| crystal | case | theory | remark | result |
|---|---|---|---|---|
| (101)-oriented alpha-cristobalite SiO₂ with a silanol number of 4.9 OH/nm2 (all single silanols) | reaction O-SiH3* + AcOH → O-SiH2(OAc)* + H2 (co-reactant's ligand exchange; following O-H* + SiH3(NiPr2) → O-SiH3* + HNiPr2; the grafted Si is bonded to one O of the surface), 1.63 nm² cell | HSE06-D3(BJ)//r2SCAN+rVV10 with a CCSD(T) cluster correction | r2SCAN+rVV10 missed its lab check on barriers | E(TS) − E(adsorbed reactants) 1.36 eV; E(TS) − E(separated reactants) 0.51 eV; transition-state energy relative to the adsorbed products 1.70 eV |
| InN (101̄0) surface, otherwise clean | reaction GeH4(g) + NH2* → NH(GeH3)* + H2(g) (exchange with a surface group; the two bonds swap partners) at a surface In atom, a neighbouring N bears H, 1.61 nm² cell | HSE06-D3(BJ)//r2SCAN+rVV10 | not checked against measurements; the surface rearranged as it relaxed | activation energy from an intermediate 1.13 eV; apparent barrier referenced to separated reactants 0.16 eV; reverse activation energy from an intermediate 0.98 eV |
| F/NH-terminated a-Si₃N₄ (4.3 F/nm², 4.3 NH/nm²) | etch step (*N)2(*NH)SiF + HF(g) + NH3(g) → (*N)2SiF2···*NH2 + NH3(g) (HF adding across the Si-N back bond (to *NH), with NH3 as the proton's relay), at the Si that starts bonded to F at 1.59, N at 1.69, N at 1.80 and N at 1.84 Å, 1.16 nm² cell | RPBE//r2SCAN+rVV10 | r2SCAN+rVV10 missed its lab check on barriers; its edge-sharing tetrahedra may be unusually reactive; one patch of a glass that a learned potential made; one site of one small amorphous model; other bonds change too; the surface is metastable, as it has a lower form | E(TS) − E(adsorbed reactants) 0.64 eV; ΔE‡ measured from the separated reactants -0.13 eV; transition-state energy relative to the adsorbed products 2.74 eV; overall reaction barrier, taken as the greatest climb from any state to a later one on the energy profile including desorption 0.64 eV |
| Si(001)-(2×1):H at an in-plane strain of +3.0% | reaction Sn (second layer) + Si (top layer) → Sn (top layer) + Si (second layer) (direct exchange between the top two layers; the two bonded atoms swap places directly, with no adatom or vacancy to help), 2.51 nm² cell | HSE06-D3(BJ)//r2SCAN+rVV10 | not checked against measurements | forward barrier, highest climb from a minimum to a saddle point 3.24 eV; back-reaction barrier (largest minimum-to-saddle climb) 3.07 eV |
| bare Cu(111) | reaction Cl* + SiH3* → SiH3Cl (ligand's removal by a reducing agent's fragment; following SiH3Cl → SiH3* + Cl*; the grafted Si is bonded to three Cu of the surface), 0.88 nm² cell | r2SCAN+rVV10 | not checked against measurements; a lower path may exist | energy barrier 0.96 eV; barrier for the back reaction of the adsorbed products 0.34 eV |
| surface-fluorinated α-Al₂O₃(0001), 15.3 F nm⁻² | ligand transfer F* + Al(C2H5)3 → C2H5* + AlF(C2H5)2, which hands C2H5 to a top Al atom (originally bonded to 3 O and 3 F), 1.37 nm² cell | RPBE//r2SCAN+rVV10 | r2SCAN+rVV10 missed its lab check on barriers; a surface atom is also pulled from its site | forward activation barrier starting from the adsorbed reactant 1.85 eV; energy of the TS referenced to the separated reactants 2.23 eV; ETS − E_products(ads) 1.50 eV |
| otherwise H-passivated Si(110) surface | reaction SiCl4(g) → SiCl3* + Cl* (dissociative adsorption) at two top atoms that face each other across a trough (bare Si and bare Si), 1.25 nm² cell | RPBE//r2SCAN+rVV10 | r2SCAN+rVV10 missed its lab check on barriers | surface reaction barrier from the adsorbed reactant, E_act 0.74 eV; apparent barrier referenced to separated reactants 0.94 eV; reverse activation energy 2.19 eV; overall energy barrier (largest rise from any state to a later one) 0.94 eV |
| AlN (101̄0) surface, otherwise clean | reaction Ga(CH3)3(g) + NH2* → NH(Ga(CH3)2)* + CH4(g) (exchange with a surface group; the two bonds swap partners) at a surface Al atom, a neighbouring N bears H, 1.23 nm² cell | RPBE//r2SCAN+rVV10 | not checked against measurements; other bonds change too; the reference surface relaxed to a lower form; the surface rearranged as it relaxed | activation energy from an intermediate 1.92 eV; apparent barrier referenced to separated reactants 0.26 eV; reverse activation energy from an intermediate 1.78 eV |
| Ru(101̄0) with a terrace Cl density of 1.1 per nm² | etch step *RuO2Cl + *Cl → RuO2Cl2(g) (the Ru is an adatom, and takes Cl from the terrace), 0.92 nm² cell | rev-vdW-DF2//r2SCAN+rVV10 | not checked against measurements; its electronic state is in doubt; r2SCAN+rVV10's magnetism here may be an artefact | reaction barrier 0.56 eV; ETS − E_products(ads) 0.17 eV; effective barrier including desorption, defined as the largest rise from any state to a later state 7.67 eV |
| H-terminated Ge(110) (one H per surface Ge atom) | etch step H(g) → H (on the site's own Ge), with the surface's Ge-Ge parted (the first reaction of H• near the Ge-Ge chain bond of (*Ge)(*GeH)2GeH), 1.36 nm² cell | r2SCAN+rVV10 | this method missed its lab check on barriers; another bond may react more easily; no saddle was found; semilocal DFT tends to lower or remove radicals' barriers | activation energy Ea referenced to the path's starting point 0.00 eV |
| bare Al(111) | reaction SiH3* → SiH2* + H* (further dissociation; following SiH4 → SiH3* + H*; the grafted Si is bonded to one Al of the surface), 1.10 nm² cell | RPBE//r2SCAN+rVV10 | not checked against measurements | energy barrier 0.45 eV |
| 3C-SiC(001) (2×1), H-covered apart from the site | reaction C2H4(g) → C2H4* (addition to dangling bonds; one C atom bonds to the bare site) at a bare Si atom, a neighbouring Si bears H, 1.52 nm² cell | RPBE//r2SCAN+rVV10 | r2SCAN+rVV10 missed its lab check on barriers | surface reaction barrier from the adsorbed reactant, E_act 0.15 eV; apparent barrier referenced to separated reactants 0.28 eV; reverse activation energy 0.38 eV; overall energy barrier (largest rise from any state to a later one) 0.28 eV |
| InF₃(011̄2) | ligand transfer F* + SiCl4 → Cl* + SiFCl3, which hands Cl to a top In atom (originally bonded to 6 F; already with 1 Cl in place of as many F), 1.17 nm² cell | RPBE//r2SCAN+rVV10 | r2SCAN+rVV10 missed its lab check on barriers; a lower path may exist | forward activation barrier starting from the adsorbed reactant 1.01 eV; energy of the TS referenced to the separated reactants 1.41 eV |
| a-As₂Se₃ | reaction Se-Se + H2O → Se-OH + H-Se of one molecule with one Se-Se bond, at the bond with the lowest transition state found | rev-vdW-DF2 on r2SCAN+rVV10 geometries | barely checked against measurements; a learned potential made the glass; probably about 0.2 eV too low, to judge by coupled cluster on molecules | reaction barrier measured from the molecule's most stable state beside the bond 1.33 eV |
| Si₀.₅Ge₀.₅(100)-(2×1) with its dimer atoms each bearing one Cl | etch step Cl2(g) → Cl (held as an anion, near the surface but with no covalent bond to it) + Cl (on its neighbour Si and a further Ge), with the surface's Si-Ge parted (the first reaction of Cl2 near the Si-Si back bond of (*Ge)(*Si)SiCl2; once the site has reacted with 1 Cl2), 1.22 nm² cell | rev-vdW-DF2//r2SCAN+rVV10 | r2SCAN+rVV10 missed its lab check on barriers; a higher saddle may lie on the way; another bond may react more easily; includes the strain of a crowded layer; one random arrangement of the alloy | forward activation barrier starting from the adsorbed reactant 0.61 eV; energy of the TS referenced to the separated reactants 0.42 eV; reverse activation energy 0.21 eV; overall barrier (largest rise from any state to a later one) 0.61 eV |
| a-GeSe | reaction Ge-Ge + NH3 → Ge-NH2 + H-Ge of one molecule with one Ge-Ge bond, mean over 3 typical bonds | r2SCAN+rVV10 | barely checked against measurements; a learned potential made the glass; probably about 0.2 eV too low, to judge by coupled cluster on molecules; many such bonds gave no path; at some sites the attacked bond doesn't fully break; at some sites it includes the molecule's move from another atom, where it may react more easily | reaction barrier measured from the molecule's most stable state beside the bond 2.00 eV |
| hydroxylated monoclinic HfO₂(1̄11) with 2.3 terminal and 2.3 bridging OH/nm² | reaction O-H* + O-Ga(OH)2* → (O)2Ga(OH)* + H2O (condensation; following O-H* + GaMe3 → O-GaMe2* + CH4 and then O-GaMe2* + H2O → O-GaMe(OH)* + CH4 and then O-GaMe(OH)* + H2O → O-Ga(OH)2* + CH4; the grafted Ga is bonded to one O and one OH of the surface), 1.31 nm² cell | HSE06-D3(BJ)//r2SCAN+rVV10 | not checked against measurements | energy barrier 1.35 eV; barrier for the back reaction of the adsorbed products 0.28 eV; energetic span of the reaction path, desorption included (largest rise from any state to a later one) 2.12 eV |
| Ge(001)-2x1:H | reaction SnCl4(g) + H* → SnCl3* + HCl(g) (exchange with a surface group; the two bonds swap partners) at a surface Sn atom next to Ge, 2.56 nm² cell | RPBE//r2SCAN+rVV10 | not checked against measurements | surface reaction barrier from the adsorbed reactant, E_act 0.98 eV; apparent barrier referenced to separated reactants 1.44 eV; barrier for the back reaction of the adsorbed products 1.51 eV; energetic span of the reaction path, desorption included (largest rise from any state to a later one) 1.44 eV |
| hydroxylated hexagonal La2O3(0001), with 10.0 OH per nm² | reaction O-H* + ZrCl4 → O-ZrCl3* + HCl (first ligand exchange), 1.20 nm² cell | HSE06-D3(BJ)//r2SCAN+rVV10 | r2SCAN+rVV10 missed its lab check on barriers; a higher saddle may lie on the way | activation energy from an intermediate 0.99 eV; apparent barrier referenced to separated reactants -3.46 eV; reverse activation energy from an intermediate 0.96 eV; energetic span of the reaction path, desorption included (largest rise from any state to a later one) 1.56 eV |